{"formula": "TaMo7", "sg": "R-3m", "xc": "r2SCAN+D3(BJ)", "remark": "doubtful: it includes the strain energy of another functional's geometry", "E_form [eV atom⁻¹]": -0.07}
{"formula": "PtRb4As2", "sg": "#166", "xc": "r2SCAN+SOC", "remark": "doubtful: it includes the strain energy of another functional's geometry", "E_form [eV atom⁻¹]": -0.50}
{"formula": "Mg2SrI6", "sg": "#12", "xc": "rev-vdW-DF2", "E_form [eV atom⁻¹]": -1.58}
{"formula": "Pd4Pt2Fe4CrMn", "sg": "#2", "xc": "DFT-PBEsol", "E_form [eV atom⁻¹]": -0.06}
{"formula": "Ti3RhIr8", "sg": "P2/m", "xc": "DFT-r2SCAN", "E_form [eV atom⁻¹]": -0.77}
{"formula": "Y3NdS6", "sg": "#11", "xc": "optPBE-vdW", "remark": "doubtful: it includes the strain energy of another functional's geometry", "E_form [eV atom⁻¹]": -2.31}
{"formula": "AuAg3Y2Mg2", "sg": "#107", "xc": "DFT-r2SCAN", "E_form [eV atom⁻¹]": -0.39}
{"formula": "HfPt3S8", "sg": "C2/m", "xc": "r2SCAN+D3(BJ)", "E_form [eV atom⁻¹]": -0.79}
{"formula": "Ga2In2BAs5", "sg": "#8", "xc": "r2SCAN+SOC", "remark": "doubtful: it includes the strain energy of another functional's geometry", "E_form [eV atom⁻¹]": -0.23}
{"formula": "InKCs2Cl6", "sg": "#225", "xc": "PET-OMat-S (machine-learned potential)", "E_form [eV atom⁻¹]": -1.86}
{"formula": "InAuMgCa", "sg": "#12", "xc": "PET-OMAD-S (machine-learned potential)", "E_form [eV atom⁻¹]": -0.55}
{"formula": "Ga3NbZr4", "sg": "#140", "xc": "vdW-DF3-opt2", "remark": "doubtful: it includes the strain energy of another functional's geometry", "E_form [eV atom⁻¹]": -0.53}
{"formula": "ZnZr3O", "sg": "#63", "xc": "BEEF-vdW", "remark": "doubtful: it includes the strain energy of another functional's geometry", "E_form [eV atom⁻¹]": -1.21}
{"formula": "ZnMgSr4As4", "sg": "#8", "xc": "MACE-MPA-0+D3(BJ) (machine-learned potential)", "E_form [eV atom⁻¹]": -1.02}
{"formula": "Au3Sr", "sg": "#166", "xc": "vdW-DF3-opt1", "remark": "doubtful: it includes the strain energy of another functional's geometry", "E_form [eV atom⁻¹]": -0.53}
{"formula": "Rh4Ir5", "sg": "#71", "xc": "MACE-MPA-0 (machine-learned potential)", "E_form [eV atom⁻¹]": -0.01}